Calculated properties

- Co₂FeN₃ [Imm2], temperature: 1000: PET-OMat, by classical dynamics mean α_L (300–1000 K) from uMLIP molecular dynamics 6.1 ppm/°C